Task: estimate the GGA-PBEsol result for the band of the rock of CH3 bonded to N (mixed with the bend of OH bonded to Si; umbrella of CH3 bonded to Si; the highest in wavenumber of 4 such; one mode per cell) at the reacting site after the step O-H* + SiMe2(NMe2)2 → O-SiMe2(NMe2)* + HNMe2 on alpha-cristobalite SiO₂ (101) surface carrying 4.9 × 10¹⁴ single silanols/cm² (1.6 nm² cell) (remark: not checked against measurements; the product may have lower forms).
Answer: IR intensity per cell with the field normal to the surface 0.0 km/mol

Task: estimate the rev-vdW-DF2 result for the band of the scissor of NH2 bonded to Al (3 modes per cell) at the reacting site before the step N-H* + Hf(NEtMe)4 → N-Hf(NEtMe)3* + HNEtMe on AlN(10-10) with all Al on-top sites singly occupied by NH₂ and all N on-top sites by H (0.9 nm² cell) (remark: not checked against measurements).
Answer: IR intensity per cell with the field normal to the surface 47 km/mol

Task: estimate the r2SCAN+rVV10 result for the band of the wag of OH2 bonded to Ga (mixed with the bend of OH bonded to Ga; the higher in wavenumber of 2 such; 2 modes per cell) on (0001) surface of GaN with three quarters of the outermost gallium atoms bonded to OH and the remainder to H₂O (1.0 nm² cell) (remark: not checked against measurements; the slab has an unscreened polarization field).
Answer: IR intensity per cell with the field normal to the surface 240 km/mol

Task: estimate the r2SCAN+rVV10 result for the band of the antisymmetric deformation of SiH3 bonded to Ge (mixed with the antisymmetric deformation of SiH3 bonded to Si; 2 modes per cell) at the reacting site after the step Si2H6(g) → SiH3* + SiH3* (at neighbouring atoms of two dimers in one row (bare Si and bare Ge)) on Si(001)-2×1 with all other surface sites capped by H (2.4 nm² cell) (remark: not checked against measurements; this method's intensities are noisy on Si and Ge, and weak ones by twofold or more; the product may have lower forms).
Answer: IR intensity per cell with the field normal to the surface 0.6 km/mol

Q: What does rev-vdW-DF2 give for the band of the O-H stretch of OH bonded to two Hf (the higher in wavenumber of 2 such; one mode per cell) at the reacting site after the step O-HfCl3* + H2O → O-HfCl2(OH)* + HCl (earlier: HfCl4 binds at O-H and loses Cl as HCl) on hydroxylated monoclinic HfO2(-111), with 2.3 terminal OH and 2.3 bridging OH per nm² (1.3 nm² cell) (remark: not checked against measurements; the product may have lower forms)?
A: The IR intensity per cell with the field normal to the surface is 0.7 km/mol.

Task: estimate the GGA-PBEsol result for the band of the symmetric N-C stretch of CH3 bonded to N (mixed with the rock of CH3 bonded to N; 3 modes per cell) at the reacting site after the step N-H* + Hf(NMe2)4 → N-Hf(NMe2)3* + HNMe2 on β-Si₃N₄(0001) with NH₂ and NH coverages of 6.0 and 6.0 nm⁻² (1.5 nm² cell) (remark: not checked against measurements; the product may have lower forms).
Answer: IR intensity per cell with the field normal to the surface 17 km/mol

Task: estimate the rev-vdW-DF2 result for the band of the C-H stretch of CH bonded to three C (4 modes per cell) at the reacting site after the step C-H* + MoO2Cl2 → C-MoO2Cl* + HCl on diamond(111), with one H on each top C atom (0.9 nm² cell) (remark: not checked against measurements; the product may have lower forms).
Answer: IR intensity per cell with the field normal to the surface 6.8 km/mol